DFT results

crystal  case  theory  remark  result
amorphous InGaZnO$_{4}$ (a-InGaZnO$_{4}$)  Zn atom (bonded to 4 O; 2.84 Å from the defect) at an O vacancy (charge 0; the missing O was bonded to 1 In, 1 Ga and 2 Zn; nearest metals In at 1.7 Å, Ga at 1.7 Å, Zn at 2.4 Å, Zn at 2.8 Å and In at 3.6 Å)  LAK on r2SCAN geometries  such values missed their lab check; a learned potential made the glass  quadrupole coupling C_Q of ⁶⁷Zn 27.6 MHz
non-crystalline In–Ga–Zn oxide with [In]:[Ga]:[Zn] = 1:1:2  Zn atom (bonded to 4 O at 1.88 to 2.04 Å), sample 3, generated by quenching, no defect introduced  r2SCAN  such values missed their lab check; a learned potential made the glass  quadrupole coupling C_Q of ⁶⁷Zn 22.7 MHz; field-gradient asymmetry η 0.81
a-InZnO (In:Zn = 1:2)  Zn atom (bonded to 4 O; 2.50 Å from the defect) at interstitial H (charge +1; as a hydroxyl; nearest metals Zn at 2.5 Å, Zn at 2.5 Å, In at 2.7 Å, In at 2.9 Å and Zn at 3.1 Å)  LAK on r2SCAN geometries  such values missed their lab check; a learned potential made the glass; includes a lasting rearrangement of the glass  quadrupole coupling C_Q of ⁶⁷Zn -28.5 MHz
amorphous In-Ga-Zn oxide (In:Ga:Zn = 3:1:2)  Zn atom (bonded to 4 O; 3.23 Å from the defect) at interstitial H (charge -1; as H on metal; nearest metals Zn at 1.7 Å, In at 2.0 Å, Ga at 2.9 Å, Zn at 2.9 Å and Zn at 3.2 Å)  r2SCAN  such values missed their lab check; a learned potential made the glass; usually not the lowest form at this charge  quadrupole coupling C_Q of ⁶⁷Zn 17.4 MHz; field-gradient asymmetry η 0.48
amorphous In-Ga-Zn oxide (In:Ga:Zn = 1:1:4)  Zn atom (bonded to 4 O at 1.97 to 2.07 Å), defect-free, quenched sample 2  HSE06 on r2SCAN geometries  such values missed their lab check; a learned potential made the glass; the sign means little, as η is near 1  quadrupole coupling C_Q of ⁶⁷Zn 16.6 MHz
a-InZnO (In:Zn = 1:5)  Zn atom (bonded to 4 O; 3.40 Å from the defect) at an O vacancy holding one H (charge -1; as H on metal; the missing O was bonded to 1 In and 3 Zn; nearest metals Zn at 1.8 Å, Zn at 2.2 Å, In at 2.3 Å, Zn at 2.5 Å and Zn at 3.1 Å)  HSE06 on r2SCAN geometries  such values missed their lab check; a learned potential made the glass; it may ionize in a larger cell; metals trap two of the electrons, and in HSE06 such forms are almost never as stable as charge +1  quadrupole coupling C_Q of ⁶⁷Zn 16.3 MHz
a-GaZnO (Ga:Zn = 1:2)  Zn atom (bonded to 4 O; 3.65 Å from the defect) at an O vacancy holding one H (charge +1; as H on metal; the missing O was bonded to 2 Ga and 1 Zn; nearest metals Ga at 1.8 Å, Zn at 1.9 Å, Zn at 2.5 Å, Ga at 3.2 Å and Zn at 3.6 Å)  LAK on r2SCAN geometries  such values missed their lab check; a learned potential made the glass; includes a lasting rearrangement of the glass  quadrupole coupling C_Q of ⁶⁷Zn 29.3 MHz
non-crystalline In–Ga–Zn oxide with [In]:[Ga]:[Zn] = 1:3:6  Zn atom (bonded to 4 O; 2.45 Å from the defect) at interstitial H (charge -1; as a hydroxyl; nearest metals Zn at 2.4 Å, Zn at 2.7 Å, In at 2.7 Å, In at 2.7 Å and In at 2.8 Å)  LAK on r2SCAN geometries  such values missed their lab check; a learned potential made the glass; metals trap two of the electrons, and in HSE06 such forms are almost never as stable as charge +1; includes a lasting rearrangement of the glass; the sign means little, as η is near 1  quadrupole coupling C_Q of ⁶⁷Zn 20.9 MHz